| compound | space group | case | functional | remark | result |
|---|---|---|---|---|---|
| monoclinic HfO2 | P21/c | Be on Hf's site | DD-RSH-CAM | - | ε(2+/1+) − Ev 1.67 eV; Ec − ε(2+/1+) 5.11 eV |
| excess Mo atom in non-crystalline Al2O3 | - | energetically preferred site of each cell, arithmetic mean over cells | r2SCAN | not checked against measurements; a learned potential made the glass | ε(4+/3+) − Ev 1.11 eV; ε(3+/2+) − Ev 2.68 eV; ε(2+/0) − Ev 3.25 eV |
| Si | - | single vacancy next to a substitutional As dopant (Vac_Si–As_Si), spin magnetic moments of 1 and 0 μB in charge states 0 and -1, respectively | HISS | the spin is unsure; this method missed its lab check | ε(0/1-) − Ev 1.16 eV; Ec − ε(0/1-) 0.26 eV |
| 3C-SiC | F-43m | Zr on the C site (Zr_C) | HSE06 | less sure for a partly filled d or f shell; a charge may not be stable | ε(4+/3+) − Ev 0.11 eV; Ec − ε(4+/3+) 2.12 eV; ε(2+/1+) − Ev 1.44 eV; Ec − ε(2+/1+) 0.79 eV; ε(1+/0) − Ev 1.53 eV; Ec − ε(1+/0) 0.69 eV |
| tungstenite (WS2) | P63/mmc | Pd on the W site (Pd_W) | r2SCAN+rVV10 with HSE06 band edges | less sure for a partly filled d or f shell; a charge may not be stable | ε(1+/0) − Ev 0.08 eV; Ec − ε(1+/0) 1.50 eV; ε(1-/2-) − Ev 1.40 eV; Ec − ε(1-/2-) 0.18 eV |
| corundum (Al2O3) | - | N on the O site (N_O) | G0W0@r2SCAN + r2SCAN relaxation energies | an unsure finite-size correction; the host's gap may be too narrow; not converged with the cell's size; not checked against measurements | ε(5+/4+) − Ev 1.61 eV |
| substrate-free 1L 2H-MoS2 with one C adatom | - | - | rev-vdW-DF2 | the same atoms are lower as another defect; such values missed their lab check | ε(2+/1+) − Ev -0.29 eV; Ec − ε(2+/1+) 2.02 eV; ε(+2/+1) − E_vac -6.45 eV; ε(1+/0) − Ev 0.68 eV; Ec − ε(1+/0) 1.05 eV; ε(+1/0) − E_vac -5.48 eV |
| cubic Y2O3 | Ia-3 | Cd on Y's site, on the 8a site with 6 O neighbours at a mean 2.28 Å | DD-RSH-CAM | the carriers may be the host's own; a charge may not be stable; the host's gap may be too wide; this method missed its lab check | ε(1-/3-) − Ev 6.51 eV; Ec − ε(1-/3-) 0.57 eV |
| Cr_Hf point defect in suspended monolayer 1T-HfS2 | - | - | dielectric-dependent range-separated hybrid r2SCAN | depends on the cell's size; one charge is never the lowest in HSE06 (negative U); such values missed their lab check | ε(1+/0) − Ev 0.57 eV; Ec − ε(1+/0) 2.49 eV; ε(+1/0) − E_vac -6.93 eV |
| zinc blende GeSi | F-43m | Ni on the Si site (Ni_Si) | HSE06 | less sure for a partly filled d or f shell; this method missed its lab check | ε(0/1-) − Ev 0.39 eV; Ec − ε(0/1-) 0.70 eV |
| ZnTe | - | N at an interstitial site (N_i) | DD-RSH-CAM | a lower state may be missing; spin-orbit coupling matters here, and is left out; this method missed its lab check | ε(1+/0) − Ev 0.44 eV; Ec − ε(1+/0) 2.36 eV; ε(0/1-) − Ev 1.42 eV; Ec − ε(0/1-) 1.39 eV; ε(1-/3-) − Ev 2.31 eV; Ec − ε(1-/3-) 0.50 eV |
| Se atom at an interstitial site inside a suspended 2H-WSe2 monolayer | - | - | r2SCAN+rVV10 | the same atoms are lower as another defect; such values missed their lab check | ε(0/1-) − Ev 1.63 eV; Ec − ε(0/1-) 0.07 eV; ε(0/-1) − E_vac -3.71 eV |